Relaxed structures from a DFT study of a free-standing 2.98 nm thick (001) film of TiSi2 (Fddd); with a the shortest axis and c the longest, 14 atomic layers, with 5.1 H atoms/nm² adsorbed in an ordered layer on the top face

They can include metastable forms, forms that only their symmetry keeps from distorting, and reference structures, such as a clean host or a free molecule. Many lattices were held, and may come from another functional.

A film (1 H, 28 Si and 14 Ti atoms), relaxed in PBEsol:
43
Lattice="4.7607 0 0 -2.3597 4.1347 0 0 0 42.7" pbc="T T F"
Ti 0.001 0.004 7.528
Si 2.295 1.352 7.544
Si 0.109 2.786 7.544
Ti -1.18 2.072 9.628
Si 1.209 0.675 9.668
Si 1.192 3.469 9.668
Si 3.601 0.694 11.792
Ti 1.198 2.073 11.788
Si -1.206 3.452 11.791
Ti 2.375 0.009 13.903
Si -0.017 1.402 13.91
Si 2.408 2.751 13.911
Ti 4.754 0.01 16.028
Si 2.359 1.398 16.032
Si 0.029 2.757 16.032
Si 1.206 0.689 18.155
Ti 3.573 2.079 18.155
Si 1.179 3.47 18.155
Si 3.587 0.689 20.281
Ti 1.193 2.08 20.281
Si -1.201 3.47 20.281
Ti 2.375 0.011 22.408
Si -0.021 1.401 22.407
Si 2.409 2.755 22.407
Ti -0.004 0.01 24.534
Si 2.364 1.401 24.533
Si 0.031 2.755 24.533
Si 1.213 0.69 26.658
Ti -1.181 2.077 26.66
Si 1.184 3.465 26.659
Si 3.59 0.687 28.782
Ti 1.197 2.078 28.789
Si -1.194 3.469 28.78
Ti 2.378 0.013 30.904
Si -0.029 1.393 30.907
Si 2.428 2.76 30.905
Si 2.342 1.41 33.033
Si 0.046 2.773 33.029
Ti 0.025 0.019 33.086
H -0.326 0.595 34.735
Ti -1.179 2.099 35.137
Si 1.466 0.56 35.298
Si 1.194 3.183 35.261

A film (1 H, 28 Si and 14 Ti atoms), relaxed in PBEsol:
43
Lattice="4.7607 0 0 -2.3597 4.1347 0 0 0 42.7" pbc="T T F"
Ti -0.002 0.006 7.53
Si 2.293 1.357 7.546
Si 0.105 2.79 7.546
Ti -1.182 2.075 9.632
Si 1.207 0.678 9.67
Si 1.19 3.472 9.67
Si 3.601 0.696 11.795
Ti 1.198 2.075 11.79
Si -1.205 3.454 11.795
Ti 2.377 0.009 13.907
Si -0.015 1.402 13.913
Si 2.409 2.752 13.914
Ti -0.002 0.01 16.031
Si 2.363 1.398 16.036
Si 0.033 2.757 16.035
Si 1.211 0.691 18.159
Ti -1.182 2.082 18.157
Si 1.185 3.472 18.159
Si 3.6 0.693 20.283
Ti 1.207 2.084 20.284
Si -1.189 3.474 20.284
Ti 2.386 0.024 22.409
Si -0.008 1.413 22.41
Si 2.42 2.768 22.409
Ti 0.024 0.026 24.535
Si 2.39 1.416 24.533
Si 0.056 2.771 24.531
Si 1.242 0.712 26.656
Ti -1.154 2.1 26.656
Si 1.212 3.488 26.659
Si 3.646 0.711 28.776
Ti 1.251 2.101 28.785
Si -1.143 3.492 28.777
Ti 2.435 0.031 30.89
Si 0.036 1.411 30.906
Si 2.473 2.788 30.915
Si 2.435 1.413 33.006
Si 0.079 2.779 33.007
Ti 0.058 0.038 33.11
Ti -1.159 2.082 35.097
Si 1.105 3.419 35.095
Si 1.315 0.772 35.301
H 0.739 0.494 36.721

A film (1 H, 28 Si and 14 Ti atoms), relaxed in PBEsol:
43
Lattice="4.7607 0 0 -2.3597 4.1347 0 0 0 42.7" pbc="T T F"
Ti -0.004 0.007 7.551
Si 2.292 1.358 7.567
Si 0.101 2.791 7.566
Si 1.205 0.678 9.691
Ti -1.184 2.075 9.654
Si 1.187 3.472 9.691
Si 3.599 0.696 11.816
Ti 1.196 2.075 11.811
Si -1.207 3.455 11.815
Ti 2.375 0.009 13.928
Si -0.017 1.401 13.935
Si 2.407 2.751 13.935
Ti -0.006 0.01 16.051
Si 2.359 1.398 16.055
Si 0.029 2.757 16.056
Si 1.205 0.692 18.179
Ti -1.189 2.083 18.176
Si 1.179 3.473 18.178
Si 3.586 0.695 20.302
Ti 1.192 2.085 20.302
Si -1.203 3.475 20.302
Ti 2.365 0.031 22.425
Si -0.028 1.421 22.425
Si 2.399 2.775 22.426
Ti -0.017 0.035 24.55
Si 2.352 1.425 24.546
Si 0.016 2.781 24.548
Si 1.187 0.735 26.671
Ti -1.208 2.123 26.67
Si 1.158 3.511 26.669
Si 3.558 0.734 28.789
Ti 1.163 2.127 28.795
Si -1.23 3.521 28.789
Ti 2.334 0.073 30.91
Si -0.073 1.462 30.907
Si 2.368 2.827 30.923
Si 2.296 1.461 33.039
Si -0.07 2.82 33.032
Ti 4.677 0.087 33.071
Si 1.092 3.378 35.103
Si 1.114 0.787 35.239
Ti 3.503 2.061 35.178
H -0.067 1.098 36.399

A film (1 H, 28 Si and 14 Ti atoms), relaxed in PBEsol:
43
Lattice="4.7607 0 0 -2.3597 4.1347 0 0 0 42.7" pbc="T T F"
Ti -0.002 0.007 7.526
Si 2.292 1.357 7.542
Si 0.104 2.791 7.542
Ti -1.182 2.074 9.626
Si 1.207 0.677 9.665
Si 1.19 3.471 9.665
Si 3.601 0.696 11.788
Ti 1.198 2.075 11.785
Si -1.205 3.454 11.788
Ti 2.378 0.009 13.9
Si -0.014 1.401 13.906
Si 2.41 2.751 13.906
Ti -0.001 0.009 16.023
Si 2.365 1.397 16.027
Si 0.035 2.756 16.026
Si 1.214 0.687 18.149
Ti -1.179 2.078 18.147
Si 1.188 3.468 18.148
Si 3.604 0.689 20.271
Ti 1.21 2.079 20.272
Si -1.184 3.469 20.271
Ti 2.394 0.013 22.395
Si -0.001 1.402 22.396
Si 2.427 2.757 22.395
Ti 0.033 0.013 24.519
Si 2.399 1.403 24.518
Si 0.066 2.758 24.517
Si 1.254 0.692 26.639
Ti -1.141 2.079 26.643
Si 1.226 3.468 26.642
Si 3.659 0.687 28.762
Ti 1.267 2.078 28.764
Si -1.126 3.472 28.761
Si 0.058 1.384 30.884
Si 2.502 2.748 30.883
Ti 0.093 4.134 30.886
Si 2.48 1.396 33.006
Si 0.139 2.735 33.014
Ti -2.244 4.134 33.036
Si 1.19 3.544 35.103
Si 1.328 0.668 35.197
Ti -1.116 2.103 35.151
H -1.366 3.634 36.35

A film (1 H, 28 Si and 14 Ti atoms), relaxed in r2SCAN:
43
Lattice="4.7607 0 0 -2.3597 4.1347 0 0 0 42.7" pbc="T T F"
Ti -0.001 0.012 7.485
Si 2.275 1.355 7.502
Si 0.125 2.802 7.502
Si 1.219 0.679 9.633
Ti -1.181 2.081 9.583
Si 1.18 3.482 9.632
Si 3.617 0.699 11.759
Ti 1.203 2.082 11.757
Si -1.212 3.464 11.759
Ti 2.382 0.018 13.878
Si -0.021 1.415 13.885
Si 2.424 2.755 13.885
Ti 0.006 0.019 16.01
Si 2.361 1.413 16.013
Si 0.051 2.76 16.013
Si 1.23 0.696 18.143
Ti -1.175 2.092 18.143
Si 1.181 3.489 18.144
Si 3.616 0.698 20.275
Ti 1.211 2.094 20.277
Si -1.194 3.491 20.276
Ti 2.39 0.033 22.408
Si -0.014 1.429 22.408
Si 2.435 2.771 22.408
Ti 0.015 0.034 24.541
Si 2.372 1.431 24.539
Si 0.059 2.773 24.539
Si 1.24 0.713 26.672
Ti -1.166 2.106 26.67
Si 1.189 3.5 26.671
Si 3.622 0.708 28.797
Ti 1.216 2.107 28.805
Si -1.187 3.506 28.799
Ti 2.395 0.039 30.925
Si -0.023 1.433 30.924
Si 2.441 2.787 30.944
Si 0.007 2.778 33.05
Ti -0.013 0.052 33.103
Si 2.359 1.428 33.066
Si 1.159 3.313 35.116
Ti 3.582 2.014 35.208
Si 1.192 0.75 35.293
H 0.05 1.062 36.448

A film (1 H, 28 Si and 14 Ti atoms), relaxed in PBEsol:
43
Lattice="4.7607 0 0 -2.3597 4.1347 0 0 0 42.7" pbc="T T F"
Ti 0.001 0.004 7.529
Si 2.295 1.353 7.544
Si 0.108 2.787 7.545
Ti -1.18 2.073 9.63
Si 1.208 0.676 9.669
Si 1.192 3.47 9.669
Si 3.601 0.694 11.793
Ti 1.198 2.073 11.788
Si -1.205 3.452 11.792
Ti 2.376 0.009 13.904
Si -0.016 1.401 13.911
Si 2.408 2.751 13.911
Ti -0.006 0.01 16.027
Si 2.36 1.397 16.031
Si 0.029 2.757 16.032
Si 1.206 0.689 18.154
Ti -1.187 2.08 18.153
Si 1.18 3.47 18.154
Si 3.589 0.69 20.277
Ti 1.196 2.08 20.277
Si -1.199 3.47 20.277
Ti 2.376 0.014 22.401
Si -0.018 1.404 22.402
Si 2.41 2.759 22.401
Ti 0.001 0.013 24.527
Si 2.368 1.403 24.524
Si 0.035 2.759 24.523
Si 1.221 0.69 26.648
Ti -1.174 2.077 26.648
Si 1.191 3.464 26.651
Si 3.609 0.684 28.768
Ti 1.213 2.073 28.777
Si -1.182 3.465 28.769
Si 0 1.37 30.899
Si 2.437 2.748 30.909
Ti 0.04 4.125 30.883
Si 2.384 1.369 32.999
Si 0.026 2.735 33
Ti -2.353 4.129 33.106
Ti 3.553 2.028 35.091
Si 1.055 3.362 35.09
Si 1.265 0.721 35.302
H 0.679 0.475 36.722

A film (1 H, 28 Si and 14 Ti atoms), relaxed in r2SCAN:
43
Lattice="4.7607 0 0 -2.3597 4.1347 0 0 0 42.7" pbc="T T F"
Ti -0.002 0.007 7.487
Si 2.276 1.352 7.505
Si 0.12 2.797 7.506
Si 1.217 0.673 9.635
Ti -1.183 2.075 9.588
Si 1.179 3.477 9.634
Si 3.611 0.693 11.762
Ti 1.198 2.076 11.758
Si -1.216 3.458 11.762
Ti 2.377 0.009 13.879
Si -0.024 1.407 13.885
Si 2.42 2.746 13.885
Ti -0.002 0.009 16.008
Si 2.354 1.402 16.012
Si 0.043 2.75 16.012
Si 1.222 0.68 18.139
Ti -1.182 2.076 18.139
Si 1.175 3.472 18.14
Si 3.605 0.68 20.269
Ti 1.201 2.076 20.271
Si -1.204 3.472 20.269
Ti 2.382 0.007 22.398
Si -0.022 1.403 22.4
Si 2.426 2.747 22.399
Ti 0.003 0.006 24.531
Si 2.36 1.402 24.528
Si 0.048 2.745 24.527
Si 1.232 0.677 26.658
Ti -1.174 2.07 26.656
Si 1.181 3.463 26.66
Si 3.616 0.673 28.783
Ti 1.208 2.067 28.795
Si -1.197 3.463 28.782
Si -0.02 1.372 30.926
Si 2.436 2.745 30.938
Ti 0.031 4.124 30.898
Si 2.363 1.368 33.011
Si 0.022 2.737 33.019
Ti 2.396 4.13 33.165
Ti 3.522 2.039 35.086
Si 0.977 3.351 35.128
Si 1.291 0.76 35.426
H 0.78 0.518 36.846
